RPBE//rev-vdW-DF2 gives the Cu(111)-mediated cleavage BHN(C(CH3)(NCH(CH3)2))(CH(CH3)2)_ads → iPr-amd_ads + BH_ads (iPr-amd: N,N'-diisopropylacetamidinate) (remark: not checked against measurements) a ΔEr (each adsorbed species calculated separately) of 1.11 eV.
harmonic transition-state theory on r2SCAN+rVV10//rev-vdW-DF2 predicts that CH2CHCHCCH2* ⟶ CH2CCHCCH2* + H* at the Si-terminated (011) facet of PtSi (lattice constants b < a < c) (remark: the same calculation in rev-vdW-DF2 missed its lab check on barriers) has a log₁₀ of the forward rate constant kf (s⁻¹) at 200 °C of -6.0, a log₁₀ of the forward rate constant kf (s⁻¹) at 300 °C of -2.7, a log₁₀ of the forward rate constant kf (s⁻¹) at 400 °C of -0.4, a log10 of the site-normalized backward rate constant in s⁻¹ at unit coverages, 300 °C of 1.5 and a log10 γ at 300 °C, γ = reaction probability per gas-surface collision of 0.0.
HSE06 on r2SCAN geometries predicts that a Zn atom (bonded to 4 O; 3.31 Å from the defect) at interstitial H (charge +1; as a hydroxyl; nearest metals Zn at 2.5 Å, Zn at 2.5 Å, In at 2.7 Å, Ga at 3.0 Å and Ga at 3.0 Å) in InGaZnO4 (amorphous, quench rate = 270 K/ps) (remark: such values missed their lab check; a learned potential made the glass) has a ⁶⁷Zn C_Q of -17.4 MHz.
PBEsol + transition-state theory with r2SCAN vibrations predicts that Pd on Si's site paired with one Si vacancy in Pd2Si (space group P-62m, no. 189) (remark: the same calculation in r2SCAN missed its lab check on diffusion in compounds; the vibrations may not be converged with the k-points; a lower path may exist; may not be converged with the cell's size; the crystal distorts easily, so it may depend on the cell; may be far off, as the crystal is nearly unstable; an unusually small prefactor, for which the harmonic approximation is untested) has a log₁₀(Dd / cm² s⁻¹) of the defect itself at 300 °C, perpendicular to the c axis of -21.8.
PBE0-D3(BJ)/SMD//B3LYP-D4 predicts that the formation of GeH3(OH) and GeCl2(OH)2 from HCl and GeCl(OH)2(OGeH3) in aqueous solution (non-ionized species at 1 mol·L⁻¹ in pure water, solvent not modeled explicitly) (remark: checked against only a few measurements) has a reaction free energy at 25 °C of -30.9 kJ/mol.
RPBE gives a single Ru adatom at a square-microfacet (A-type) step on Ru(0001) with Ti occupying every third site along its edge (remark: the same calculation in r2SCAN+rVV10 missed its lab check on metal adatoms; the adatom is metastable, as it's lower once it enters or rearranges the surface; the added element's arrangement is assumed) an adsorption energy at the base of the step, with respect to an isolated atom (negative means binding) of -5.761 eV.
r2SCAN+rVV10//rev-vdW-DF2 gives SiFCH3(a) → CH3(a) + SiF(a) on the iridium (111) surface (remark: not checked against measurements) a ΔEr (each adsorbed species calculated separately) of -0.24 eV.
r²SCAN predicts that a V_O filled by one H in amorphous Ga-Zn-O, Ga:Zn = 2:1 (q = +1, d(H–Ga) = 1.66 Å, 1.83 Å, d_min(H···O) = 2.77 Å) (remark: a learned potential made the glass; this method's wavenumbers just missed their lab check) has a frequency of the highest harmonic H mode of 1570 1/cm and a QTAIM charge of H of -0.45 e.
ωB97M-V/SMD//B3LYP-D4 gives aqueous-phase scission of the silicon–germanium bond in SiH2(OH)-Ge(SiH3)3 (a molecular model for SiGe) by HF (plus 3 explicit H2O, etchant conc. 1 M, proceeding associatively) (remark: this method missed its lab check; in ωB97M-V/SMD it lies below a neighboring minimum, so is no barrier from that side; the vibrations don't confirm a saddle) a G_rel(TS2) at 25 °C (Si–Ge bond rupture, isolated reactants = 0) of 39.9 kJ/mol.
HSE gives near-interface regular Si–O bond, a-HfO2 on a-SiO2 (1.3 Å into the amorphous SiO2 from interface 1, total charge 0, reaction: Si-O + H2O → Si-OH + H-O) (remark: one path at one site in one model; not checked against measurements) a ΔEIS vs. neutral site + H2O(g) of -0.30 eV, a ΔETS vs. neutral site + H2O(g) of 3.51 eV and a formation energy of the final state from the neutral site and gas-phase H2O of 2.52 eV.
r2SCAN on HSE06 geometries gives O_N in AlN (charge 0, spin 1/2, about Cs symmetry, nucleus: N with 4 Al at 1.87 to 1.89 Å, 1.89 Å from the atom with the most spin, mean of 4 alike) (remark: this charge is never the stable one) a ¹⁴N NQCC of -0.20 MHz and a Voronoi spin population of the atom of 0.053 electrons.
r²SCAN gives W-doped Σ9 (221)[1-10] symmetric tilt grain boundary in bcc Mo (Mo-site substitution, d = 2.2 Å from the GB plane, GB area per solute 0.89 nm²) (remark: this method missed its lab check) a segregation energy ΔE_seg from a bulk Mo substitutional site (negative if bound) of 0.07 eV.
TASK on r2SCAN geometries predicts that indium-doped SiGe (F-43m) with a dopant concentration of 2.2×10²⁰ atoms/cm³ (0.926% of the silicon replaced) (ordered alloy phase, periodic dopants in the neutral charge state, undoped r2SCAN lattice vectors, spin-orbit effects omitted) (remark: the same calculation in HSE06 missed its lab check) has a theoretical energy gap change of the dopant-free host with an equal number of holes in a homogeneous neutralizing background of 0.005 eV, an optical effective mass of the undoped host with the same number of holes in a jellium background of 0.264 m₀ and an unscreened plasma energy of the pristine host with as many holes and a uniform compensating background charge of 1.06 eV.
r2SCAN+rVV10 predicts that a free-standing (100) film of 6 cation layers cut from monoclinic (P21/c) HfO2 (with 1 × (O replaced by 2 F) on each face per 27 Å² cell) (remark: not checked against measurements) has an effective CN in cation plane 1, numbered from the surface inward and averaged over both faces of 5.6, an effective CN in cation plane 2, numbered from the surface inward and averaged over both faces of 6.7 and an effective CN in cation plane 3, numbered from the surface inward and averaged over both faces of 6.8.
LDA on r2SCAN+rVV10 geometries gives the 180° domain wall parallel to (10-10) in Zn0.500Mg0.500O (wurtzite, P6_3mc) (zigzag IDB*, single disorder realization, 216 sites) (remark: not checked against measurements) a domain-wall energy of 169 mJ/m² and an average activation energy per unit wall area for moving a flat domain wall by one step of 217 mJ/m².
optB88-vdW//rev-vdW-DF2 predicts that the reaction MoO2I2* → MoOI2* + O* on Si-terminated Mo5Si3(110) (remark: this method puts whole depositions too far uphill) has a ΔEr (each adsorbed species calculated separately) of -1.03 eV.